Simulation summary

Q: What does harmonic transition-state theory on rev-vdW-DF2 give for the reaction Al(C2H5)(Cp)* → Al(Cp)* + C2H5* on Al/Ni-terminated NiAl(110) (remark: this method missed its lab check on barriers)?
A: The log10 k_fwd (s⁻¹) at 200 °C is 8.5, the log10 k_fwd (s⁻¹) at 300 °C is 9.1, the log10 k_fwd (s⁻¹) at 400 °C is 9.5 and the base-10 logarithm of the per-site reverse rate constant in s⁻¹ at 300 °C and unit coverages is 8.9.

Q: What does harmonic transition-state theory on RPBE//rev-vdW-DF2 give for the elementary step Ir(CH2CHCHCH2)* + * → Ir(CH2CHCCH2)* + H* on Ir(111)?
A: The log10 k_fwd (s⁻¹) at 200 °C is -1.0, the log10 k_fwd (s⁻¹) at 300 °C is 1.3, the log10 k_fwd (s⁻¹) at 400 °C is 2.8 and the base-10 logarithm of the per-site reverse rate constant in s⁻¹ at 300 °C and unit coverages is 6.1.

Task: estimate the harmonic transition-state theory on RPBE//rev-vdW-DF2 result for SiH3SiH2(a) → SiH3(a) + SiH2(a) at the Si-terminated MoSi2(112) surface, tetragonal polymorph.
Answer: log10 k_fwd (s⁻¹) at 200 °C 5.2, log10 k_fwd (s⁻¹) at 300 °C 6.5, log10 k_fwd (s⁻¹) at 400 °C 7.4 and base-10 logarithm of the per-site reverse rate constant in s⁻¹ at 300 °C and unit coverages 3.2

Task: estimate the harmonic transition-state theory on RPBE//rev-vdW-DF2 result for the reaction TiI4* + SiCl3* → TiI3* + SiCl3I* on Si-terminated TiSi(210) (axes b < c < a) (remark: close to its periodic image, so may depend on the cell's size; a lower path, on which other bonds change too, may exist; a much lower path may exist).
Answer: log₁₀(k_1/s⁻¹), forward step, per site with θ = 1 for each adsorbed reactant, T = 200 °C -10.0, log₁₀(k_1/s⁻¹), forward step, per site with θ = 1 for each adsorbed reactant, T = 300 °C -6.0, log₁₀(k_1/s⁻¹), forward step, per site with θ = 1 for each adsorbed reactant, T = 400 °C -3.2 and base-10 logarithm of the per-site reverse rate constant in s⁻¹ at 300 °C and unit coverages 0.3